Computed values

CHGNet 0.3.0 (machine-learned potential) gives Hf in Fm-3m an isotropic aggregate V_P of 3.079 km s⁻¹, a polycrystalline shear wave velocity of 0.883 km s⁻¹ and a Debye temperature from elastic wave velocities of 106.3 K. As measured, Hf (P63/mmc) has a longitudinal speed of sound of 3671 m/s. As measured, Hf (hcp, P63/mmc) has a transverse speed of sound of 2000 m/s. As measured, Hf (phase not stated) has a Debye temperature of 262 K (4.62 K, calorimetric).
PET-OMAD-S (machine-learned potential) gives LiCaAgAl in F-43m an isotropic aggregate V_P of 3.940 km s⁻¹, a polycrystalline shear wave velocity of 1.698 km s⁻¹ and a Debye temperature from elastic wave velocities of 212.9 K.